Simulation summary

crystal & case & method & remark & result \\
\hline
surface reaction BHOC(CH₃)(CHC(CH₃)(O))_ads → acac_ads + BH_ads on Ir(100) & acac: acetylacetonate & harmonic transition-state theory on rev-vdW-DF2 & this method missed its lab check on barriers & log10 of the forward rate constant in s⁻¹ (200 °C) 5.8; log10 of the forward rate constant in s⁻¹ (300 °C) 7.1; log10 of the forward rate constant in s⁻¹ (400 °C) 7.9; log10 of the backward rate constant in s⁻¹ (300 °C, per site at unit coverages) 3.1 \\
reaction MoO2(acac)2* → MoO2(CH3C(O)CHC(CH2)O)(acac)* + H* on Mo(321) precovered with 7.8 O per nm² & 1.67 nm² cell, acac: acetylacetonate & harmonic transition-state theory on r2SCAN+rVV10//rev-vdW-DF2 & the same calculation in rev-vdW-DF2 missed its lab check on clean surfaces' barriers; may be too fast, as any rise to the separated fragments isn't counted & log10 of the forward rate constant in s⁻¹ (200 °C) 7.0; log10 of the forward rate constant in s⁻¹ (300 °C) 7.7; log10 of the forward rate constant in s⁻¹ (400 °C) 8.2; log10 of the reaction probability per collision from the gas (300 °C, if the layer doesn't block it) 0.0 \\
elementary step CH₃OH* ⟶ CH₃O* + H* on a Rh(211) surface precovered with hexafluoroacetylacetonate at 1.7 nm⁻² & 1.78 nm² cell, hfac: hexafluoroacetylacetonate & harmonic transition-state theory on RPBE//rev-vdW-DF2 & the layer has a lower arrangement that the search missed; the search may have missed a lower arrangement of the layer & log10 of the forward rate constant in s⁻¹ (200 °C) 4.3; log10 of the forward rate constant in s⁻¹ (300 °C) 5.8; log10 of the forward rate constant in s⁻¹ (400 °C) 7.0; log10 of the backward rate constant in s⁻¹ (300 °C, per site at unit coverages) 3.0 \\
the reaction HCOOH* → HCO* + OH* on Ru(10-15) precovered with 2.4 Me-amd per nm² & 1.69 nm² cell, Me-amd: N,N'-dimethylacetamidinate & harmonic transition-state theory on rev-vdW-DF2 & this method missed its lab check on clean surfaces' barriers & log10 of the forward rate constant in s⁻¹ (200 °C) 9.9; log10 of the forward rate constant in s⁻¹ (300 °C) 10.2; log10 of the forward rate constant in s⁻¹ (400 °C) 10.5 \\